NH3(ads) on Mo(321) with an initial acetylacetonate coverage of 1.8 per nm², 1.67 nm² cell, acac: acetylacetonate; RPBE//rev-vdW-DF2 (remark: the same calculation in rev-vdW-DF2 missed its lab check on clean surfaces; the layer has a lower arrangement that the search missed); adsorption energy (negative if bound): -0.72 eV